Calculated properties

With HSE06 ΔSCF on r²SCAN geometries, we obtain for an O atom (of a hydroxyl; neighbours Ga at 1.92 Å (which has 4 O), Ga at 1.92 Å (4 O); H at 0.983 Å; 0.98 Å from the defect) at interstitial H (charge -1; as a hydroxyl; nearest metals Ga at 2.3 Å, Ga at 2.4 Å, Ga at 3.0 Å, Ga at 3.0 Å and Ga at 3.1 Å) in amorphous InGaZnO4 of low density (5.53 g/cm³) (remark: a learned potential made the glass; metals trap two of the electrons, and in HSE06 such forms are almost never as stable as charge +1; includes a lasting rearrangement of the glass; without the cell's charged background, about 0.2 eV higher per unit of positive charge) an O 1s XPS binding energy shift vs. the mean over O atoms in the defect-free film of 1.95 eV.
Calculations on an S atom (in C12H15HfS; bonded to H and Hf; accepting 2 H bonds from O) of the adsorbed product of the step O-Hf(MeCp)2(OMe)* + H2S → O-Hf(MeCp)2(SH)* + MeOH (earlier: Hf(MeCp)2Me(OMe) binds at O-H and loses Me as CH4) on (101) surface of α-cristobalite SiO2 with a single-silanol density of 4.9 nm⁻² (coverage 0.61 per nm²) with PBEsol ΔSCF on r²SCAN+rVV10 geometries (remark: its lab check passed, but had no case like this; the product may have lower forms) yield a S 2p3/2 core ionization energy (relative to the vacuum level of the surface with no adsorbate, calibrated using one experimental peak) of 167.94 eV.
With DD-r²SCAN, we obtain for the Ru_i defect in baddeleyite-type hafnium(IV) oxide (net spin 2 μB at charge +4 and 1 μB at charge +3) (remark: an unsure charge correction; such values missed their lab check) a photoluminescence linewidth at 0 K for recombination of a conduction-band electron with the defect in charge state +4 of 0.52 eV.